Calculated properties

Crystal; Case; Method; Remark; Quadrupole coupling C_Q of ¹⁷O [MHz]; Field-gradient asymmetry η
amorphous In-Ga oxide (In:Ga = 1:5); "O atom (bonded to 2 In and 1 Ga; 2.46 Å from the defect) at interstitial H (charge +1; as a hydroxyl; nearest metals Ga at 2.3 Å, Ga at 2.4 Å, Ga at 2.5 Å, In at 3.1 Å and In at 3.2 Å)"; r²SCAN; "such values missed their lab check; a learned potential made the glass"; 5.08; 0.80
amorphous In-Ga-Zn oxide (In:Ga:Zn = 2:3:1); "O atom (neighbours Ga at 1.84 Å (which has 4 O), In at 2.04 Å (6 O), In at 2.13 Å (6 O); 2.95 Å from the defect) at an O vacancy holding one H (charge +1; as H on metal; the missing O was bonded to 1 In and 2 Ga; nearest metals Ga at 1.8 Å, In at 2.2 Å, Ga at 2.9 Å, Ga at 3.4 Å and Ga at 3.6 Å)"; LAK on r2SCAN geometries; "such values missed their lab check; a learned potential made the glass; includes a lasting rearrangement of the glass"; 5.06; 0.25